DFT (r2SCAN) run on orthorhombic LiEr3Hg2 (space group Cmmm), v_Li (q = 0) defect, Li-rich finished: unrelaxed formation energy E_f = 0.98 eV
DFT (r2SCAN) run on H-phase Ti2AlC, v_Al (q = 0) defect, Al-rich finished: unrelaxed formation energy E_f = 3.15 eV, ΔM_tot = 0.0 Bohr magnetons